{"formula": "monoclinic-phase HfO₂(1̄11) without adsorbates", "case": "one impact of a neutral 25 eV Cl atom, incident along the normal, on a line that passes 0.80 Å from O 1.2 Å below the top and 1.59 Å from Hf 1.2 Å below the top, slab at 0 K", "xc": "r²SCAN molecular dynamics", "remark": "one trajectory, not a mean", "kinetic energy of the atoms remaining in or on the target in the last MD frame (243 fs) [eV]": 11.52, "potential energy change at the end of the simulation (243 fs) [eV]": 9.36, "final energy loss to the surrounding solid through damping after 243 fs [eV]": 4.26}
{"formula": "sinoite (disilicon dinitride oxide)", "case": "Sn-on-Si substitution, charge -1, spin 1/2, about C1 symmetry, nucleus: Si with 1 O at 1.62 Å and 3 N at 1.72 to 1.75 Å, 3.02 Å from the atom with the most spin", "xc": "r²SCAN on HSE06 geometries", "remark": "this charge is never the stable one", "site spin magnetisation (Voronoi-cell integration) [electrons]": 0.003}
{"formula": "bare ruthenium(0001)", "case": "reaction RuO4 → RuO3* + O* at a full inhibitor layer of acetylacetone (enol) (bound by Hacac → C5H7O2* + ½ H2; 2.5 per nm²), less one molecule per cell,, supercell area of 1.57 nm²", "xc": "optB88-vdW//r²SCAN+rVV10", "remark": "not checked against measurements; other bonds change too", "adsorbed-product state energy with respect to the isolated reactants [eV]": -5.37}
{"formula": "clean (0001) surface of cobalt", "case": "C atom (in C7H10Pt; bonded to H, 2 C and Pt) of reacted Pt(MeCp)Me3 (split into C7H10Pt (on Co) and 2 × CH3 (on Co)), areal coverage of 1.19 per square nanometer", "xc": "PBEsol ΔSCF on r²SCAN+rVV10 geometries", "remark": "its lab check passed, but had no case like this; other products may be lower", "C 1s binding energy (referenced to the Fermi level, calibrated to one measured line) [eV]": 284.30}
{"formula": "cubic strontium titanium trioxide", "sg": "Pm3̄m", "case": "cubic perovskite structure, in tension along [110], other stresses relaxed", "xc": "r²SCAN", "remark": "in r2SCAN the structure is unstable, or nearly so, even before it's strained; run without spin, though a magnetic state lies lower at the highest stress", "energy relative to the unstrained structure at 1% tensile strain [meV/atom]": 1.1, "energy relative to the unstrained structure at 2.5% tensile strain [meV/atom]": 6.8, "energy relative to the unstrained structure at 5% tensile strain [meV/atom]": 26.1, "energy relative to the unstrained structure at 7.5% tensile strain [meV/atom]": 56.7, "energy relative to the unstrained structure at 10% tensile strain [meV/atom]": 97.3, "energy relative to the unstrained structure at 12.5% tensile strain [meV/atom]": 147.1}
{"formula": "gas-phase ion-pair formation e⁻ + SeMe(NCO) → SeMe⁺ + NCO⁻ + e⁻", "xc": "ωB97M-V//ωB97X-D3(BJ)", "remark": "not checked against measurements", "reaction threshold energy from thermochemistry at 0 K [eV]": 7.92}
{"formula": "an isolated pair of neutral Cs and Au atoms", "case": "lowest electronic state found, spin-unrestricted", "xc": "scalar-relativistic r²SCAN", "⟨S²⟩ at 0.9 Å": 0.00, "⟨S²⟩ at 1 Å": 0.00, "⟨S²⟩ at 1.1 Å": 0.00, "⟨S²⟩ at 1.2 Å": 0.00, "⟨S²⟩ at 1.3 Å": 0.00, "⟨S²⟩ at 1.4 Å": 0.00}
{"formula": "bare copper(111)", "case": "methoxo(methyl)bis(methylcyclopentadienyl)hafnium adsorbed on a full inhibitor layer of ethanol (bound by EtOH → C2H5O* + ½ H2; 4.7 per nm²), supercell area of 1.48 nm²", "xc": "r²SCAN+rVV10", "remark": "not checked against measurements", "adsorption energy for molecular (undissociated) adsorption, negative if favorable [eV]": -0.64}
{"formula": "alpha-quartz silicon(IV) oxide", "sg": "P3₂21", "case": "pair made of a P-on-Si substitution and a C-on-Si substitution, charge 0, spin 1/2, about C1 symmetry, nucleus: O with 1 C at 1.35 Å and 1 Si at 1.62 Å, 1.35 Å from the atom with the most spin", "xc": "HSE", "remark": "this charge is never the stable one", "p-projected spin magnetization within the atom's PAW sphere [electrons]": 0.060}
{"formula": "Cl-covered Ge(110)", "case": "reaction SiH4(g) + Cl* → H* + SiH3Cl(g) (exchange with a surface group; the two bonds swap partners) at a surface Ge atom, surface supercell of 1.36 nm²", "xc": "r²SCAN+rVV10", "remark": "includes the strain of a crowded layer", "transition-state interatomic distance of the H–Ge bond made in the reaction [angstrom]": 1.73, "transition-state interatomic distance of the Si–Cl bond made in the reaction [angstrom]": 2.38, "TS bond length of the H–Si bond that is cleaved [angstrom]": 1.76, "TS bond length of the Ge–Cl bond that is cleaved [angstrom]": 2.38, "lower bound on the magnitude of the imaginary frequency at the transition state [cm⁻¹]": 346}
{"formula": "diamond cubic Si", "sg": "Fd-3m", "case": "Ni on Si's site, charge -2, spin 1, about C3v symmetry, nucleus: Ni with 4 Si at 2.25 to 2.26 Å, part of the defect and with the most spin", "xc": "PBEsol on HSE06 geometries", "site spin magnetisation (Voronoi-cell integration) [electrons]": 0.624}
{"formula": "low-density amorphous InGaZnO₄ (5.53 g/cm³)", "case": "O atom (bonded to 2 Ga and 2 Zn; to 2 Ga and 1 Zn without the defect; 3.76 Å from the defect) at interstitial H (charge +1; as a hydroxyl; nearest metals In at 2.5 Å, Zn at 2.6 Å, Zn at 2.8 Å, Ga at 2.9 Å and Zn at 3.2 Å)", "xc": "r²SCAN", "remark": "not checked against measurements; a learned potential made the glass; without the cell's charged background, about 0.2 eV higher per unit of positive charge; with the core hole its sign may differ", "O 1s BE shift (initial state only) vs. mean O BE of the defect-free film [eV]": 0.21, "initial-state oxygen 1s core-electron binding energy minus that of the same atom without the defect [eV]": 0.17}
{"formula": "gaseous SnCl3(OCH2CF3)", "xc": "PBE0-D3(BJ)", "dipole moment [D]": 1.51, "ε_HOMO [eV]": -9.30, "calculated ΔE_HOMO-LUMO [eV]": 6.35, "zero-point vibrational energy [kJ/mol]": 134.4, "molar entropy under standard conditions of pressure, 298 K [J/(mol K)]": 480, "harmonic ν̃ of the most intense IR band [cm⁻¹]": 1208}
{"formula": "a-In–Ga–Zn–O with cation ratio In:Ga:Zn = 1:1:4", "case": "O atom (neighbours Zn at 2.05 Å (which has 4 O), In at 2.06 Å (5 O), In at 2.12 Å (6 O), In at 2.16 Å (6 O)), defect-free, melt-quenched sample 4, broadened by 1 eV, energy scale aligned to the experimental peak of ZnO", "xc": "r²SCAN with half a core hole", "remark": "not checked against measurements; a learned potential made the glass", "O K-edge XAS peak cross-section (1st of 2 peaks) [Mb]": 0.94, "O K-edge XAS peak cross-section (peak 2 of 2) [Mb]": 1.01}
{"formula": "amorphous In-Ga-Zn oxide (In:Ga:Zn = 10:1:1)", "case": "In atom (with a share of the trapped electrons; neighbours O at 2.07, 2.13 and 2.13 Å; H at 2.34 Å; nearest metal In at 2.97 Å; 1.66 Å from the defect) at an O vacancy holding one H (charge -1; as H on metal; the missing O was bonded to 3 In and 1 Zn; nearest metals In at 1.7 Å, In at 2.0 Å, In at 2.3 Å, In at 3.5 Å and In at 3.9 Å)", "xc": "r²SCAN", "remark": "not checked against measurements; a learned potential made the glass; it may ionize in a larger cell; metals trap two of the electrons, and in HSE06 such forms are almost never as stable as charge +1; without the cell's charged background, about 0.2 eV higher per unit of positive charge; with the core hole its sign may differ", "In 1s BE shift (initial state only) vs. mean In BE of the defect-free film [eV]": 0.54, "initial-state indium 1s core-electron binding energy minus that of the same atom without the defect [eV]": 0.49}
{"formula": "hydroxylated α-Al₂O₃(0001) with 15.3 bridging OH/nm²", "case": "reaction O-AlMe2* + O3 → O-AlMe(CH2-OOOH)* (oxidant's insertion; following O-H* + AlMe3 → O-AlMe2* + CH4; the grafted Al is bonded to one O and one OH of the surface), surface supercell of 1.37 nm²", "xc": "transition-state theory on HSE06-D3(BJ)//r²SCAN+rVV10", "remark": "not checked against measurements; a higher saddle may lie on the way; one determinant describes ozone poorly", "log10 of the reaction rate per free site in s⁻¹ from the gas at 1 Torr and 100 °C": 0.8, "log10 of the reaction rate per free site in s⁻¹ from the gas at 1 Torr and 200 °C": 1.1, "log10 of the reaction rate per free site in s⁻¹ from the gas at 1 Torr and 300 °C": 1.3, "log10 of the reaction rate per free site in s⁻¹ from the gas at 1 Torr and 400 °C": 1.6}
{"formula": "Al(CH₃)Br₂* → Al(CH₃)Br* + Br* on Mo(110)", "xc": "RPBE//rev-vdW-DF2", "remark": "no saddle, as the path falls straight to the products; a reactant or product has no intact minimum; further bonds break past the saddle", "top of the proposed energy profile, with the gas-phase reactant as the zero of energy [eV]": -1.53}
{"formula": "P on S's site beside a vacancy of S across the layer in free-standing monolayer 2H-WS2", "xc": "HSE", "remark": "not checked against measurements", "formation energy when neutral (from black P and α-S) [eV]": 5.07}
{"formula": "interstitial N at the coincidence interface of tetragonal MoSi2(110) with bcc Ta(110)", "case": "one solute atom per 1.06 nm², matched at 3:7 surface cells, rotated by 24.7°, Ta strained by 1.4% and -3.1%", "xc": "RPBE", "remark": "the same calculation in r2SCAN missed its lab check; an idealized interface, with no sites tried inside the Ta; the conductor would break within itself first", "solute-induced change in the work of separation per solute atom in the Rice-Wang model, solute on the MoSi₂ side after fracture (negative = embrittling) [eV]": 0.67}
{"formula": "hexagonal molybdenum monophosphide", "sg": "P6̄m2", "case": "free-standing 0.48 nm thick (0001) film, atomic layers: 3, termination: Mo on both faces", "xc": "PBEsol on rescaled r²SCAN geometries", "N(EF) [states/(eV atom)]": 0.816}
{"formula": "a-In–Ga–Zn–O with cation ratio In:Ga:Zn = 4:2:3", "case": "O atom (of a hydroxyl; neighbours Zn at 1.97 Å (which has 4 O), In at 2.15 Å (5 O), Zn at 2.24 Å (4 O); H at 1.005 Å; 1.0 Å from the defect) at interstitial H (charge +1; as a hydroxyl; nearest metals Zn at 2.4 Å, In at 2.5 Å, Zn at 2.6 Å, In at 2.7 Å and Ga at 3.0 Å), broadening of 1 eV, energy axis shifted so the ZnO peak matches experiment", "xc": "LAK with a full core hole on r²SCAN geometries", "remark": "such values missed their lab check; a learned potential made the glass", "onset energy of the oxygen K-edge NEXAFS spectrum at the 0.25 Mb level [eV]": 533.35, "center of gravity of the O K-edge absorption from 528 to 548 eV [eV]": 539.47, "position of the 1st of 2 absorption peaks at the O K edge [eV]": 538.3, "O K-edge NEXAFS peak energy (2nd peak out of 2) [eV]": 540.1}
{"formula": "gaseous Se(vinyl)Cl⁻", "case": "doublet, anion of: chloro(vinyl)selenium", "xc": "ωB97X-D3(BJ)", "zero point energy (ZPE) [eV]": 1.158, "lowest harmonic vibrational frequency [cm⁻¹]": 61, "highest harmonic frequency ω_max [cm⁻¹]": 3218}
{"formula": "wz-AlN with a cation-site Sc concentration of 41.7%", "case": "uniform switching path through layered-hexagonal, (0001) film, ε_biax = -1%, one quasirandom Al₂₈Sc₂₀N₄₈ cell", "xc": "LDA", "remark": "the same calculation in r2SCAN+rVV10 missed its lab check; real films switch at far lower fields", "homogeneous-switching coercive field from the path's steepest slope, forward [MV/cm]": 17.0, "intrinsic coercive field from max. dE/dP along the path, backward switching [MV/cm]": 17.3}
{"formula": "clean (100) surface of TiN", "case": "(2,4-dimethylpentadienyl)(ethylcyclopentadienyl)ruthenium adsorbed on a full inhibitor layer of butanal (bound by butanal → C4H7O* + ½ H2; 5.6 per nm²), less one molecule per cell,, supercell area of 1.78 nm²", "xc": "transition-state theory on optB88-vdW//r²SCAN+rVV10", "remark": "not checked against measurements; with estimated vibrations", "Arrhenius desorption activation energy of the intact molecule at 250 °C [eV]": 0.82, "log10[k_des,mol (s⁻¹)] at 150 °C": 9.1, "log10[k_des,mol (s⁻¹)] at 250 °C": 11.0, "log10[k_des,mol (s⁻¹)] at 350 °C": 12.2}